Simulation summary

Formula, Symmetry, Case, Functional, Remark, Result
Ag3Se2, No. 113, -, LAK, -, DOS near EF (about ±0.2 eV) 0.890 states/eV per atom
L12 Pd3Pt, -, -, DFT-r2SCAN, -, DOS near EF (about ±0.2 eV) 1.842 states/eV per atom; average band velocity magnitude at EF 2.757 10⁵ m/s
AuAlPCl, No. 160, -, PBE+D3(BJ), -, DOS near EF (about ±0.2 eV) 0.254 states/eV per atom; average band velocity magnitude at EF 4.605 10⁵ m/s
B2 CoGa, -, "uniaxial strain ∥ [110]: -3.6%, transverse dimensions constant", AM05, -, DOS near EF (about ±0.2 eV) 0.572 states/eV per atom; average band velocity magnitude at EF 2.896 10⁵ m/s; strain energy 15.44 meV per atom; applied uniaxial stress (σ > 0 for tension) -13.54 GPa
WMo, No. 65, -, DFT-PBE, -, DOS near EF (about ±0.2 eV) 0.547 states/eV per atom; average band velocity magnitude at EF 7.615 10⁵ m/s
Cu, -, -, revPBE, -, DOS near EF (about ±0.2 eV) 0.298 states/eV per atom; average band velocity magnitude at EF 11.19 10⁵ m/s
Ga3PBiSb, No. 44, -, RPBE, doubtful, DOS near EF (about ±0.2 eV) 0.039 states/eV per atom
PtSTe, P-6m2, on the lattice of TaSTe, DFT-PBE, -, DOS near EF (about ±0.2 eV) 0.626 states/eV per atom
CuScAsCl, -, sheet, DFT-r2SCAN, -, DOS near EF (about ±0.2 eV) 0.933 states/eV per atom
Ti2PbC MAX phase, -, +1.5% isotropic strain within the (0001) plane, DFT-PBE, -, DOS near EF (about ±0.2 eV) 0.561 states/eV per atom
Mg3Hf3Tl2, Amm2, -, DFT-PBE, -, DOS near EF (about ±0.2 eV) 0.605 states/eV per atom
NbW, No. 65, 12 GPa, r²SCAN+SOC, "doubtful: the k-mesh, or the interpolation on it, may be too coarse", DOS near EF (about ±0.2 eV) 0.579 states/eV per atom